Calculations on gaseous Ru(NMe2)2⁺ (doublet, cation of: bis(dimethylamido)ruthenium) with PBE0-D3(BJ)//ωB97X-D3(BJ) yield an electronic energy of the S = 3/2 state relative to the S = 1/2 state of 0.18 eV.
With PBEsol ΔSCF on r2SCAN+rVV10 geometries, we obtain for a surface N atom (bonded to 2 H and Si, and to Mg of the adsorbate; level with the adsorbate-free surface's top heavy atom; one of 2 alike) beside intact adsorbed MgCp2 on Si(100)-(2×1) with one NH2 and one H coadsorbed on each dimer in a non-alternating arrangement along the row (coverage 0.85 per nm²) (remark: its lab check passed, but had no case like this; partly dissociated, with a bond stretched by over 18%) an E_B(N 1s) (adsorbate-free surface E_vac = 0, calibrated to one experimental line) of 402.64 eV.
With r2SCAN+rVV10 on rescaled r2SCAN geometries, we obtain for interstitial H diffusion in Ni2Si in Pnma (remark: not checked against measurements; reaching this path from the most stable site may cost more) an activation energy for migration in the (100) plane neglecting zero-point energy of 0.49 eV and a diffusion barrier in the (100) plane with r2SCAN zero-point correction of 0.51 eV.
Calculations on bis(ethylcyclopentadienyl)ruthenium adsorbed on amorphous WO3 with 4.1 OH/nm² (model of the native oxide on W) (1.46 nm² cell) with transition-state theory on rev-vdW-DF2//r2SCAN+rVV10 (remark: not checked against measurements; one patch of a glass that a learned potential made) yield an Arrhenius activation energy of molecular desorption at 250 °C of 0.85 eV, a log10(k_des/s⁻¹) for molecular desorption at 150 °C of 7.7, a log10(k_des/s⁻¹) for molecular desorption at 250 °C of 9.7, a log10(k_des/s⁻¹) for molecular desorption at 350 °C of 11.0 and a log10(k_des/s⁻¹) for molecular desorption at 450 °C of 11.9.
Calculations on gaseous V(O)H (name: hydridooxovanadium) with binary-encounter-Bethe (BEB) theory on Hartree-Fock orbitals with an ωB97M-V threshold (remark: not checked against measurements; Hartree-Fock's electronic state may differ from DFT's) yield a peak electron-impact total ionization cross section (TICS) of 5.65 Å² and an electron energy at the ionization cross section maximum of 80 eV.
Calculations on the gas-phase reaction SbH2F → SbH + HF with PBE0-D3(BJ) (remark: not checked against measurements; the products need a change of spin) yield a H_TS − H_reactants at 298 K, single step of 217.9 kJ mol⁻¹ and a single-step entropy of activation, ΔS‡, at 298 K and 1 bar of 8 J/(mol K).
With TASK on r2SCAN+rVV10 geometries, we obtain for a wurtzite-type AlN(0001) capacitor with Ti-terminated TiN(111) electrodes at zero bias (6 cation planes thick, rock-salt TiN strained to fit the film, abrupt single-domain model) (remark: the same calculation in r2SCAN+rVV10 missed its lab check; the film is so thin that its interfaces distort its middle; sensitive to spin; includes any change in the interface's bonding) a switching-induced shift of the electron injection barrier (P away from minus toward the electrode) of -0.45 eV.
Calculations on the gas-phase dissociative electron attachment e⁻ + ScCl2(NCO) → ScCl2 + NCO⁻ with PBE0-D3(BJ)//ωB97X-D3(BJ) (remark: not checked against measurements) yield a thermochemical onset at 0 K of 1.85 eV.